DFT results

ZrNi glass (atomic ratio Zr:Ni = 66:34) | DFT (r2SCAN) (remark: a learned potential made the glass) | harmonic specific heat at 500 K: 0.306 kJ/(kg K) | harmonic specific heat at 600 K: 0.308 kJ/(kg K)
SiCO glass (atomic ratio Si:C:O = 9:84:7, mass density 2.307 g cm⁻³) | r2SCAN+rVV10 (remark: a learned potential made the glass) | minimum thermal conductivity at 300 K (Cahill-Pohl model): 1.7 W m-1 K-1 | Cahill-Pohl lower limit to the thermal conductivity at high T: 2.9 W m-1 K-1 | longitudinal elastic wave speed: 10.9 km/s | transverse acoustic velocity: 6.42 km/s
Nb–La–Ti–O glass (13 at.% Nb, 12.3 at.% La, 8 at.% Ti and 66.8 at.% O) | r2SCAN+rVV10 (remark: a learned potential made the glass) | volumetric mass density: 5.19 g/cm³
Y–Ta–Al–O glass (22 at.% Y, 11.3 at.% Ta, 2.1 at.% Al and 64.5 at.% O) | DFT (r2SCAN) (remark: a learned potential made the glass) | static dielectric constant: 18.189
amorphous La59Nb41 oxide | r2SCAN+rVV10 (remark: a learned potential made the glass) | average Born effective charge of La: 4.29 e | average Born effective charge of Nb: 5.38 e | average Born effective charge of O: -2.47 e
TiNi glass (atomic ratio Ti:Ni = 64:36) | DFT (r2SCAN) (remark: a learned potential made the glass; this method failed its lab check) | κ$_{tot}$ at 100 K: 1.78 W m-1 K-1 | κ$_{tot}$ at 150 K: 2.51 W m-1 K-1 | κ$_{tot}$ at 200 K: 3.17 W m-1 K-1 | κ$_{tot}$ at 250 K: 3.81 W m-1 K-1 | κ$_{tot}$ at 400 K: 5.74 W m-1 K-1 | κ$_{tot}$ at 500 K: 7.05 W m-1 K-1
Zn–Ga–Sn–O glass (19.5 at.% Zn, 14.8 at.% Ga, 8 at.% Sn and 57.7 at.% O) | r2SCAN+rVV10 (remark: a learned potential made the glass; this method failed its lab check; its conductivities tend to be low) | Allen-Feldman thermal conductivity at 300 K: 0.834 W m-1 K-1 | thermal diffusivity D at T = 300 K: 0.317 mm²/s
GeSbTeS glass (atomic ratio Ge:Sb:Te:S = 24:8:18:50) | r2SCAN+rVV10 (remark: a learned potential made the glass; this method failed its lab check; its conductivities tend to be low) | thermal conductivity (Allen-Feldman, 100 K): 0.142 W m-1 K-1 | thermal conductivity (Allen-Feldman, 150 K): 0.155 W m-1 K-1 | thermal conductivity (Allen-Feldman, 200 K): 0.162 W m-1 K-1 | thermal conductivity (Allen-Feldman, 250 K): 0.165 W m-1 K-1 | thermal conductivity (Allen-Feldman, 400 K): 0.170 W m-1 K-1 | thermal conductivity (Allen-Feldman, 500 K): 0.172 W m-1 K-1